Computed values

a vacancy on the Si site near the SiO2-on-4H-SiC(1-100) interface (1.0 Å into 4H-SiC from interface 1, site bonded to 3 C + 1 O) was studied in HISS (remark: one site in one model; the defect moves or rebonds away from this site; includes a wider rearrangement of the stack; its rebonding leaves an atom further out short of a bond; not converged with the cell's size; the same calculation in HSE06 missed its lab check), where its spacing of the (q/q−1) and (q+1/q) charge transition levels, U_eff = ε(q/q−1) − ε(q+1/q), at q = -1 equals 1.68 eV and its spacing of the (q/q−1) and (q+1/q) charge transition levels, U_eff = ε(q/q−1) − ε(q+1/q), at q = -2 equals -0.14 eV.